Ca$_{2}$RhPt$_{3}$ (space group R$\bar{3}$m, no. 166), neutral vacant Rh site, 24 atoms/cell by DFT-LDA -> N(E) within ~0.4 eV of E$_{F}$ 0.555 states/eV per atom